DFT results

GGA-PBEsol run on CeCr4Mn3O12 [Im-3], neutral Cr on the Mn site, supercell size: 40 atoms (remark: not the ground state) finished: DOS near EF (about ±0.4 eV) = 0.586 states/eV per atom, spin polarization ratio near the Fermi energy = -44.28 %, total magnetization of the cell = 45.84 μB, maximum local spin moment = 3.246 μB
GGA-PBEsol run on β-TaNO [P21/c], (100) surface, 4.9 Å film finished: ionization potential = 6.6 eV
M11 run on Cs2LiAgCl4 [P4mm] finished: median energy of optical transitions = 16.95 eV
N12 run on (11-20)-oriented ordered In0.25Al0.75Sb surface [R3m], slab thickness = 6.6 Å finished: electron affinity = 4.5 eV
r2SCAN+rVV10 run on 1T-NbSe2, Nb-site Ni, 1 in every 9 substituted finished: lattice constant a = 3.505 Å, c-axis lattice parameter = 6.172 Å, average distance from the dopant site to its 6 nearest neighbors = 2.412 Å, ΔV/V (per-atom volumes) = -0.819 %
GGA-PBEsol run on Cs2KMoBr4Cl2 [I4/mmm] finished: total magnetic moment per atom = 0.3 Bohr magnetons per atom
r²SCAN run on LaTaO4 [I41/a], (001) surface, 11.5 Å film finished: calculated electronic band gap = 4.8 eV
HSE06 run on Ni6AgBi [P4/mmm] finished: calculated electronic band gap = 0.0 eV
r2SCAN+rVV10 run on (010)-oriented Nb2W2Mo surface [Fmm2], slab thickness = 4.5 Å finished: surface energy per unit area = 3.2 J m⁻²
BEEF-vdW run on BaIrGa6 [P4/mmm], neutral Ga vacancy (next to 5 Ga), relative to the pure elements, supercell of 32 atoms (remark: doubtful: it includes the strain energy of another functional's geometry) finished: defect formation energy = 1.0 eV
r²SCAN run on Cu3SbS4 [Pmn2_1], Sb-site In, 1 in every 4 substituted finished: DOS near EF (about ±0.4 eV) = 0.358 states/eV per atom
GGA-PBEsol run on Cr4NiGaS8 [I-4m2], neutral Ga on the Cr site, supercell size: 28 atoms finished: DOS near EF (about ±0.4 eV) = 0.410 states/eV per atom, spin polarization ratio near the Fermi energy = 35.66 %, total magnetization of the cell = 18 μB, maximum local spin moment = 2.617 μB
GGA-PBEsol run on RhNi3 [Pmmn], (001) surface, 8.8 Å film finished: total magnetic moment per atom = 0.8 Bohr magnetons per atom
GGA-PBEsol run on Y2RhAl4Ge2 [I4/mmm] finished: lowest q = 0 optical phonon frequency ν_opt (minus sign if imaginary) = 86.48 cm-1
r²SCAN run on orthorhombic MnAl6, Al-site Ag (site 2 of 3), 1 in every 24 substituted finished: DOS near EF (about ±0.4 eV) = 0.372 states/eV per atom
mBEEF run on (11-20)-oriented BaRhO6I surface [P312], slab thickness = 5.2 Å finished: ionization potential = 6.0 eV
r2SCAN+D3(BJ) run on Sb4STe5 [Cm], sheet, 3 layers (remark: doubtful) finished: electron affinity = 4.2 eV
r2SCAN+D3(BJ) run on (10-10)-oriented Mg2LaAu4Zn surface [R-3m], slab thickness = 5.2 Å finished: work function φ = 3.7 eV
PET-OMat-S (machine-learned potential) run on ordered Ba0.5Sr0.5BiCuS3 [Amm2] finished: volume = 24 Å3/atom
GGA-PBEsol run on ordered In0.875Ga0.125P0.5As0.5 [Pmm2], neutral In on the P site (next to 1 Ga and 3 In), supercell size: 32 atoms finished: calculated ε(lowest unoccupied) − ε(highest occupied) = 0.000 eV
HSE06 run on (100)-oriented TiGeO4 surface [C2/m], slab thickness = 4.7 Å finished: calculated minimum direct band gap = 3.794 eV
LDA run on Sn6Sb2TeSe3 [P-1], neutral Sn vacancy (next to 3 Sb and 3 Se), 36-atom cell (remark: doubtful: the cells may differ in a second way, such as a distortion that only some of them made, so their differences needn't come from the stated change) finished: DOS near EF (about ±0.4 eV) = 0.451 states/eV per atom
HSE12s run on (110)-oriented MgZrPtAg surface [F-43m], slab thickness = 4.6 Å finished: work function φ = 4.1 eV
r²SCAN run on (100)-oriented Cs2UO4 surface [I4/mmm], slab thickness = 8.7 Å finished: ionization potential = 3.7 eV